formula & symmetry & functional & remark & orientationally averaged effective hole mass (harmonic average) [m_0] \\
\hline
BaSiSe3 & C2/m & PBEsol & doubtful & 0.759 \\